Calculated properties

MgV4O10 in #2 by r2SCAN+U → shear modulus 25.3 GPa, Young's modulus 65.3 GPa, Poisson ratio 0.29, density 3.09 g/cm³, hydrostatic bulk modulus 30.2 GPa, universal anisotropy index 6.7